Simulation summary

Sn₂Sc₂S₅, 2D sheet, same cell size and shape as Sc₂Ge₂S₅ / r2SCAN / vacuum work function 5.88 eV
TaSe₂ (tantalum(IV) selenide), 2D sheet / AM05 / vacuum work function 5.53 eV
Ge2TeS2Se, sheet / PBE (remark: doubtful) / vacuum work function 5.30 eV
GeBi₂Se₂Te₂, 2D sheet, uniaxially strained in-plane by +2%, normal to a shortest lattice vector / PW91 (remark: doubtful) / vacuum work function 4.59 eV
Hf3S2Se2Te2, sheet, -1% biaxial strain in its plane / PBEsol / vacuum work function 4.95 eV
NbSe₂ (niobium(IV) selenide), 2D sheet, in-plane strain: -0.5%, biaxial / r2SCAN / vacuum work function 5.70 eV
TiSe₂ (titanium(IV) selenide), 2D sheet / LDA / vacuum work function 5.53 eV
MoTaS₂Se₂, 2D sheet, in-plane strain: +1%, biaxial / r2SCAN / vacuum work function 5.75 eV
CoC2N2S2, sheet / LDA / vacuum work function 4.60 eV
ZrSeTe, 2D sheet, in-plane strain: +1%, biaxial / PBE / vacuum work function 4.85 eV
MoVS3Te, sheet, +1.2% biaxial strain in its plane / PBEsol (remark: doubtful) / vacuum work function 5.88 eV
Ta₂CTe₂, 2D sheet / r2SCAN / vacuum work function 4.33 eV
MoReS₂Se₂, 2D sheet / PBE / vacuum work function 4.41 eV
VHfTe₄, 2D sheet / PBEsol / vacuum work function 4.83 eV
CoCuSeTe, 2D sheet, same cell size and shape as FeCoSeTe / revPBE (remark: doubtful) / vacuum work function 4.52 eV
WTe₂ (tungsten(IV) telluride), 2D sheet, in-plane strain: -1.6%, biaxial / PBE / vacuum work function 4.24 eV
InBiSe₃, 2D sheet / LDA / vacuum work function 6.03 eV
Zr₄SSeTe₆, 2D sheet / PBE / vacuum work function 4.94 eV
NbSSe, sheet, +0.5% biaxial strain in its plane / PBE (remark: doubtful) / vacuum work function 5.87 eV
WTaS₂Se₂, 2D sheet / PW91 (remark: doubtful) / vacuum work function 5.57 eV
MnPS₃ (manganese thiophosphate), 2D sheet / PBEsol / vacuum work function 4.46 eV
CuO (copper monoxide), 2D sheet, same cell size and shape as SnO / HSE06 (remark: doubtful: this k-mesh is coarse for a metal) / vacuum work function 4.65 eV
Ni₃VTe₈, 2D sheet, in-plane strain: +2.25%, biaxial / r2SCAN / vacuum work function 4.72 eV
GeSe₂ (germanium(IV) selenide), 2D sheet / PBE+D3 / vacuum work function 5.79 eV